DFT results

InGaZnO4 (amorphous), O atom (neighbours Ga at 1.90 Å (which has 4 O), Ga at 1.91 Å (4 O), Zn at 2.06 Å (4 O); 2.42 Å from the defect) at interstitial H (charge 0; as H on metal; nearest metals Zn at 1.6 Å, In at 2.0 Å, Zn at 2.5 Å, Zn at 2.7 Å and Ga at 3.0 Å) | LAK on r²SCAN geometries (remark: a learned potential made the glass; the structure isn't a minimum in HSE06; this form is never the stable one in HSE06) | site-projected s spin magnetisation (PAW sphere): 0.004 electrons | p-projected spin density integrated over the atomic PAW sphere: 0.112 electrons
methylated amorphous SiO2 (a model of SiOCH), with 2.8 Si-CH3 and 1.4 OH per nm², inhibitor layer of isopropanol (bound by iPrOH + OH* → C3H7O* + H2O), 1.45 nm² cell | rev-vdW-DF2//r²SCAN+rVV10 (remark: r2SCAN+rVV10 missed its lab check on layers' densities and losses; another form might fill its gaps; one patch of a glass that a learned potential made; the slab may have a lower form; this layer may not form) | saturation coverage θ_sat (filled until no sites remain or further molecules gain over 0.5 eV less than the first): 0.7 molecules per nm²
1 ML H(fcc)/Ru(0001), surface Ru atom (bonded to 4 H and 9 Ru; 0.1 Å above the adsorbate-free surface's top heavy atom) beside adsorbed atomic H, coverage 0.99 × 10¹⁴ cm⁻² | r²SCAN on r²SCAN+rVV10 geometries | Bader charge on Ru in the ground state: 0.18 e | net Bader charge of the core-ionized ruthenium atom, core-hole charge included: -0.17 e
fluorinated m-HfO2(-111) (18.3 F/nm²) with adsorbed N2O, molecular adsorbate, areal density 0.76 nm⁻² | ωB97M-V//r²SCAN+rVV10 (remark: not checked against measurements; the surface is metastable, as it has a lower form) | binding energy to the surface (negative if bound): -0.44 eV